First-principles data

| formula | space group | system | theory | remark | result |
|---|---|---|---|---|---|
| V2FePt3 | Cmmm | (010) facet, 11.3 Å thick film | DFT-r2SCAN | not the ground state | maximum local spin moment 3.076 μ_B |
| Ga4TeSeS2 | - | sheet | DFT-PBEsol | doubtful | ionisation energy 5.57 eV |
| ScHfP2 | R-3m | (10-10) facet, 4.2 Å thick film | r²SCAN+SOC | - | vacuum work function 3.97 eV |
| Fe8CoRhPt2 | C2/m | - | SevenNet-l3i5 (machine-learned potential) | - | isotropic shear modulus μ (Hill approximation) 72.02 GPa; VRH-averaged elastic modulus E 193.6 GPa; highest zone-center phonon frequency of the computed cell 323.9 cm⁻¹; ΔH_mix relative to Fe4RhPt (Cmmm) and Fe4CoPt (Cmmm) 11.56 meV atom⁻¹; polycrystalline Poisson's ratio ν (Hill average) 0.344; polycrystalline longitudinal sound velocity 5.256 km/s |
| TaNb2W2Mo | Amm2 | (010) surface, 6.8 Å film | DFT-PBEsol | - | γ_surf 3.07 J/m² |
| Mo6CoAg | Pm-3 | neutral Ag-on-Co antisite, 32-atom cell | PBEsol+DMFT | - | largest screened d-shell local moment in the paramagnetic phase 0.457 μ_B; largest instantaneous d-shell magnetic moment 1.774 μ_B |
| Nb8V2Mo | - | (100)-oriented film, thickness: approx. 8 Å, indexing: ordered cell, substitution: W for outermost V | BLYP | doubtful | DOS within ~0.2 eV of EF 0.988 states/eV per atom |
| TiSiC2 | P-4m2 | neutral C vacancy (next to 2 Si and 2 Ti), 32-atom cell | CAM-B3LYP | - | calculated occupied-unoccupied gap 0.000 eV; maximum local spin moment 0.000 μ_B |
| CaPb2O2Cl2 | C2/m | - | r²SCAN+rVV10 | - | formation energy -2.00 eV per atom |
| Zr2TaSe6 | R-3 | - | HSE12s | - | DOS within ~0.4 eV of EF 0.341 states/eV per atom |
| Cd2Sn2PSb3 | C2 | - | DFT (LDA) | - | bulk modulus B0 50 GPa |
| Pt3Sb2 | Ibam | (110) facet, 11.1 Å thick film | DFT-HSE06 | - | DOS within ~0.2 eV of EF 0.319 states/eV per atom |
| Fe4Pd5 | I4/mmm | (110) facet, 11.3 Å thick film | DFT-PBEsol | - | DOS within ~0.2 eV of EF 0.983 states/eV per atom; spin polarisation of the electronic states near the Fermi level -68.70 %; maximum local spin moment 3.177 μ_B |
| AgZnGa | P3m1 | (11-20) surface, 4.4 Å film | DFT-PBEsol | - | γ_surf 0.92 J/m² |
| HfPdCu | P4/nmm | Ni atom occupying a Pd lattice site (Ni_Pd), site fraction 1/8 | DFT-HSE06 | - | substitution energy 0.90 eV |
| stannite-type CuMn2InSe4 | I-42m | - | mBEEF | - | maximum local spin moment 4.369 μ_B |
| Cd4MnS5 | I-4 | - | CAM-B3LYP | - | calculated widest band gap in the vicinity of the Fermi level 4.612 eV; calculated occupied-unoccupied gap 4.612 eV; maximum local spin moment 4.449 μ_B |
| NdFe2Si2 | I4/mmm | - | DFT-PBEsol | - | DOS within ~0.2 eV of EF 1.879 states/eV per atom; spin polarisation of the electronic states near the Fermi level 70.28 %; maximum local spin moment 3.074 μ_B |
| Nb2WMo3 | Cmmm | - | DFT-r2SCAN | - | lattice parameter along the a axis 4.525 Å; b-axis length 13.57 Å; unit-cell edge length c 6.396 Å; mass per unit volume 11.12 g/cm³; average nearest-neighbor distance 2.750 Å; minimum distance between any two atoms 2.735 Å |
| Ni2AuIn2 | P4/mbm | (100) facet, 10.3 Å thick film | DFT-PBEsol | - | γ_surf 1.55 J/m² |
| Mo2C | - | (11-20)-oriented film, approximately 10 Å thick, with Ti on the outermost Mo sites | DFT-PBEsol | - | DOS within ~0.2 eV of EF 0.732 states/eV per atom; spin polarisation of the electronic states near the Fermi level 0.38 %; maximum local spin moment 0.030 μ_B |
| VMoO5 | Cm | (010) surface, 9.3 Å film | DFT-r2SCAN | - | average nearest-neighbor distance 1.744 Å; slab thickness d between the centres of the outermost atoms 9.136 Å; minimum distance between any two atoms 1.608 Å |
| SnSi2GeSe8 | C2 | - | DFT-HSE06 | - | volume per atom 28.8 Å^3/atom |
| CaPtAuAl2 | P4/nmm | (100) facet, 8.6 Å thick film | optB88-vdW | doubtful | DOS within ~0.2 eV of EF 0.589 states/eV per atom |